Calculated properties

Crystal  Space group  Theory  Ionization energy [eV]  lab value
lead sulphide (010) surface  #63  r2SCAN+rVV10  4.6  PbS (Fm-3m): ionisation energy 5 eV (photoemission threshold)